Simulation summary

When Ge2 Te1 (P2$_{1}$/m, monoclinic) is calculated with SCAN+rVV10, the electronic density of states near the Fermi level (within about 0.4 eV) is 0.148 states/eV per atom.
We ran LDA on a neutral molybdenum vacancy (VMo) in Mg1 Mo2 Si2 (P4/mbm, tetragonal) (supercell of 30 atoms) and found that its electronic density of states near the Fermi level (within about 0.4 eV) is 0.324 states/eV per atom.
We ran r²SCAN+rVV10 on LaAu6Si2 (P4/mmm) and found that its electronic density of states near the Fermi level (within about 0.4 eV) is 0.329 states/eV per atom.
When La8 Pt2 Ru3 (P$\bar{1}$, triclinic) is calculated with optB88-vdW, the electronic density of states near the Fermi level (within about 0.4 eV) is 0.686 states/eV per atom.
When C3 Hf2 N1 Ti2 (R$\bar{3}$m, rhombohedral) is calculated with TASK, the electronic density of states near the Fermi level (within about 0.4 eV) is 0.208 states/eV per atom.
We ran HSE06 on Ga1 Ir1 Mg1 Ni1 (F$\bar{4}$3m, cubic) and found that its electronic density of states near the Fermi level (within about 0.4 eV) is 0.317 states/eV per atom.
We ran PBEsol on a neutral cobalt vacancy (VCo) in Co1 Mg2 Zn3 (R$\bar{3}$m, rhombohedral) (supercell of 24 atoms) and found that its electronic density of states near the Fermi level (within about 0.4 eV) is 0.491 states/eV per atom, its near-E$_{F}$ spin polarization is -1.29 %, its M$_{tot}$ per cell is 0.209 μ_B and its max. atomic spin moment m$_{s}$ is 0.065 μ_B.
We ran MS0 on La substituting for Sc (next to 1 Co, 4 Rh, 6 Sc and 3 Zn) in Sc4Rh2CoZn (R-3m) (1 in 16) and found that its electronic density of states near the Fermi level (within about 0.4 eV) is 0.516 states/eV per atom.
When As substituting for Si (13-fold site) in Zr5Si4 (P63/mcm) (1 in 16) is calculated with r2SCAN, the electronic density of states near the Fermi level (within about 0.4 eV) is 0.441 states/eV per atom.
When Ga1 Mg2 Rh3 (P4/mmm, tetragonal) is calculated with MS1, the electronic density of states near the Fermi level (within about 0.4 eV) is 0.388 states/eV per atom.
When manganese on the titanium site (MnTi) (6-fold site) in Nb3 Si4 Ti3 (Amm2, orthorhombic) (1-in-9 replacement) is calculated with r2SCAN, the electronic density of states near the Fermi level (within about 0.4 eV) is 0.400 states/eV per atom, the near-E$_{F}$ spin polarization is 12.67 %, the M$_{tot}$ per cell is 2.364 μ_B and the max. atomic spin moment m$_{s}$ is 3.174 μ_B.
We ran r²SCAN+D3(BJ) on indium on the silicon site (InSi) (next to 1 Ge, 4 Si and 5 W) in Ge1 Si5 W3 (Fmm2, orthorhombic) (1-in-15 replacement) and found that its electronic density of states near the Fermi level (within about 0.4 eV) is 0.194 states/eV per atom.
We ran PBEsol on Al39 Mg1 Mo8 (C2, monoclinic) and found that its electronic density of states near the Fermi level (within about 0.4 eV) is 0.210 states/eV per atom.
When cadmium on the indium site (CdIn) in Ag3 In1 Mg4 (P4/mmm, tetragonal) (1-in-4 replacement) is calculated with PBEsol (remark: doubtful), the electronic density of states near the Fermi level (within about 0.4 eV) is 0.260 states/eV per atom.
When indium on the aluminum site (InAl) in G-phase MnAl$_{12}$ (1-in-24 replacement) is calculated with HSE06, the electronic density of states near the Fermi level (within about 0.4 eV) is 0.238 states/eV per atom.
We ran PBEsol on Ni3 Ta2 Zn1 (P6$_{3}$/mmc, hexagonal) and found that its electronic density of states near the Fermi level (within about 0.4 eV) is 1.054 states/eV per atom.
When neutral germanium on the manganese site (GeMn) in Cu1 Ge2 Mn1 Y1 (I$\bar{4}$m2, tetragonal) (supercell of 25 atoms) is calculated with HSE06, the electronic density of states near the Fermi level (within about 0.4 eV) is 0.288 states/eV per atom, the near-E$_{F}$ spin polarization is -32.23 %, the M$_{tot}$ per cell is 14.52 μ_B and the max. atomic spin moment m$_{s}$ is 3.899 μ_B.
When iron on the rhodium site (FeRh) in Cu4 Rh1 Ta1 (F$\bar{4}$3m, cubic) (1-in-4 replacement) is calculated with HSEsol, the electronic density of states near the Fermi level (within about 0.4 eV) is 0.330 states/eV per atom, the near-E$_{F}$ spin polarization is -16.70 %, the M$_{tot}$ per cell is 1.356 μ_B and the max. atomic spin moment m$_{s}$ is 3.108 μ_B.
We ran PBEsol on silver on the platinum site (AgPt) in Co2 Ir1 Pt1 (P4/nmm, tetragonal) (1-in-8 replacement) and found that its electronic density of states near the Fermi level (within about 0.4 eV) is 1.403 states/eV per atom, its near-E$_{F}$ spin polarization is -13.29 %, its M$_{tot}$ per cell is 27.1 μ_B and its max. atomic spin moment m$_{s}$ is 1.699 μ_B.
When a neutral C interstitial in Ti2GaC (R-3m) (64-atom cell) is calculated with PBEsol, the electronic density of states near the Fermi level (within about 0.4 eV) is 0.406 states/eV per atom.
We ran LDA (VWN) on In2Te3 (C2/m) and found that its electronic density of states near the Fermi level (within about 0.4 eV) is 0.400 states/eV per atom.
When a neutral Ge-on-S antisite (4-fold site) in GeS (Amm2) (24-atom cell) is calculated with HISS, the electronic density of states near the Fermi level (within about 0.4 eV) is 0.142 states/eV per atom.
When rhenium on the molybdenum site (ReMo) (next to 2 Mo and 6 Ta) in Mo2 Ta1 (P$\bar{3}$m1, trigonal) (1-in-24 replacement) is calculated with vdW-DF3-opt1, the electronic density of states near the Fermi level (within about 0.4 eV) is 0.560 states/eV per atom.
When substitutional manganese (MnNb) in bcc niobium (1-in-54 replacement) is calculated with HSE06, the electronic density of states near the Fermi level (within about 0.4 eV) is 1.098 states/eV per atom.
We ran PBEsol on S substituting for P in Ti2PBi (P63/mmc) (1 in 8) and found that its electronic density of states near the Fermi level (within about 0.4 eV) is 0.501 states/eV per atom.
When the neutral barium self-interstitial (Ba$_{i}$) in Au1 Ba2 Ca1 (R3m, rhombohedral) (supercell of 28 atoms) is calculated with HISS (remark: doubtful: the cell, or its vacuum, may be too small for this result), the electronic density of states near the Fermi level (within about 0.4 eV) is 0.940 states/eV per atom.
We ran PBEsol on B6 Fe5 Ni1 (Amm2, orthorhombic) and found that its electronic density of states near the Fermi level (within about 0.4 eV) is 0.697 states/eV per atom, its near-E$_{F}$ spin polarization is -40.38 % and its max. atomic spin moment m$_{s}$ is 1.037 μ_B.
We ran vdW-DF2 on CoNi2CuAl4 (P4mm) and found that its electronic density of states near the Fermi level (within about 0.4 eV) is 0.365 states/eV per atom, its near-E$_{F}$ spin polarization is 4.72 % and its max. atomic spin moment m$_{s}$ is 0.469 μ_B.
We ran HSE06 on tantalum on the calcium site (TaCa) in Ba2 Ca1 O6 Ru1 (Fm$\bar{3}$m, cubic) (1-in-4 replacement) (remark: not the ground state) and found that its electronic density of states near the Fermi level (within about 0.4 eV) is 0.148 states/eV per atom, its near-E$_{F}$ spin polarization is 99.02 %, its M$_{tot}$ per cell is 11 μ_B and its max. atomic spin moment m$_{s}$ is 1.595 μ_B.
When C5 Hf2 Nb2 Ti1 (R3m, rhombohedral) is calculated with rMS-RPBEl, the electronic density of states near the Fermi level (within about 0.4 eV) is 0.277 states/eV per atom.
When Na substituting for Mo in Mo3Al2C (P4132) (1 in 12) is calculated with LDA, the electronic density of states near the Fermi level (within about 0.4 eV) is 0.541 states/eV per atom.
We ran N12 on neutral zinc on the gold site (ZnAu) in Au2 Cu3 Zn3 (Pmmm, orthorhombic) (supercell of 32 atoms) and found that its electronic density of states near the Fermi level (within about 0.4 eV) is 0.265 states/eV per atom.